Calculated properties

Task: estimate the PBEsol result for In<sub>2</sub>NiAg (F-43m, No. 216).
Answer: minimum optical phonon frequency ω<sub>min</sub> at the Γ point (imaginary modes negative) 59.40 cm^-1

Q: What does AM05 give for MgPbSSe (R3m, No. 160)?
A: The minimum optical phonon frequency ω<sub>min</sub> at the Γ point (imaginary modes negative) is 75.17 cm^-1.

Q: What does PET-OMat-S (machine-learned potential) give for ZrNbSi<sub>2</sub> (Pmc2<sub>1</sub>, No. 26)?
A: The minimum optical phonon frequency ω<sub>min</sub> at the Γ point (imaginary modes negative) is 114.5 cm^-1.

Task: estimate the r²SCAN result for θ-tantalum mononitride (P-6m2, No. 187) (+1.2% [0001] uniaxial strain).
Answer: minimum optical phonon frequency ω<sub>min</sub> at the Γ point (imaginary modes negative) 519.0 cm^-1

Task: estimate the PBEsol result for SrLaInO<sub>4</sub> (I4mm, No. 107).
Answer: minimum optical phonon frequency ω<sub>min</sub> at the Γ point (imaginary modes negative) -101.9 cm^-1, relative permittivity ε<sub>r</sub> (electronic contribution, averaged over directions) 4.536, mean long-wavelength refractive index 2.130 and extraordinary minus ordinary refractive index 0.077

Task: estimate the MACE-MPA-0 (machine-learned potential) result for Hf<sub>4</sub>Zr<sub>2</sub>NbN<sub>7</sub> (C2/m, No. 12).
Answer: minimum optical phonon frequency ω<sub>min</sub> at the Γ point (imaginary modes negative) 85.53 cm^-1

Task: estimate the MACE-MPA-0 (machine-learned potential) result for ordered ZnHf<sub>0.5</sub>Ti<sub>0.5</sub>O<sub>3</sub> (C2/m, No. 12).
Answer: minimum optical phonon frequency ω<sub>min</sub> at the Γ point (imaginary modes negative) -209.2 cm^-1

Q: What does r²SCAN give for γ-titanium monohydride (P4<sub>2</sub>/mmc, No. 131) ((001) in-plane biaxial strain of -2.4%)?
A: The minimum optical phonon frequency ω<sub>min</sub> at the Γ point (imaginary modes negative) is 208.3 cm^-1.